With DFT (PBEsol), we obtain for TaSi3CGe3 (P3m1) a density of states within about 0.2 eV of the Fermi level of 0.289 states/eV per atom.

With TM, we obtain for BaCu<sub>2</sub>Bi<sub>4</sub> (Cmmm) ((010)-plane biaxial strain: +1.6%) a density of states within about 0.2 eV of the Fermi level of 0.514 states/eV per atom.

Calculations on Bi<sub>2</sub>S<sub>3</sub> (R-3m) (pressurized to 2 GPa) with DFT (PBEsol) yield a density of states within about 0.2 eV of the Fermi level of 0.258 states/eV per atom.

With DFT (PBEsol), we obtain for fluorite-type PtAl<sub>2</sub> (Fm-3m) a density of states within about 0.2 eV of the Fermi level of 0.393 states/eV per atom, a mean Fermi velocity of 9.949 10⁵ m/s, a shear modulus (Hill average) of 41.69 GPa, a Young's modulus (Hill average) of 113.8 GPa, an elastic constant C11 of 186.5 GPa and an elastic constant C12 of 116.7 GPa.

Calculations on Nb<sub>3</sub>W<sub>5</sub> (Im-3m) ((001)-plane biaxial strain: -2.4%) with DFT (PBEsol) yield a density of states within about 0.2 eV of the Fermi level of 0.456 states/eV per atom, an energy relative to the unstrained cell of 28.48 meV/atom and a mean in-plane stress, positive in tension of -11.97 GPa.

Calculations on KPtH<sub>3</sub> (P6<sub>3</sub>/mmc) (lattice fixed to that of KPdH<sub>3</sub>) with rVV10 (remark: doubtful) yield a density of states within about 0.2 eV of the Fermi level of 0.088 states/eV per atom.

With DFT-LDA, we obtain for Ta5WMn4 (P4/mmm) (at 12 GPa) a density of states within about 0.2 eV of the Fermi level of 0.521 states/eV per atom.

Calculations on BeSn<sub>2</sub>ZnTe<sub>4</sub> (C2/m) ((001)-plane biaxial strain: -3%) with r2SCAN meta-GGA yield a density of states within about 0.2 eV of the Fermi level of 0.263 states/eV per atom.

With GFN1-xTB (tight binding), we obtain for Ge<sub>4</sub>SiC<sub>5</sub> (R3m) (pressurized to 2 GPa) a density of states within about 0.2 eV of the Fermi level of 0.169 states/eV per atom.

With r2SCAN meta-GGA, we obtain for LaIrPdSb<sub>2</sub> (P4/nmm) a density of states within about 0.2 eV of the Fermi level of 0.385 states/eV per atom.

Calculations on Ta<sub>2</sub>SiGe (Pmmm) with r2SCAN meta-GGA yield a density of states within about 0.2 eV of the Fermi level of 0.397 states/eV per atom and a mean Fermi velocity of 8.520 10⁵ m/s.

Calculations on AgCo<sub>3</sub>Al<sub>4</sub> (P4/mmm) with BLYP yield a density of states within about 0.2 eV of the Fermi level of 0.489 states/eV per atom.